DFT results

SevenNet-0 (machine-learned potential) gives Hg3ZnSTe3 (R3m) a formation energy of -0.25 eV per atom.
DFT-LDA gives HfMnPtRh (F-43m) (remark: doubtful: it includes the strain energy of another functional's geometry) a formation energy of -0.50 eV per atom.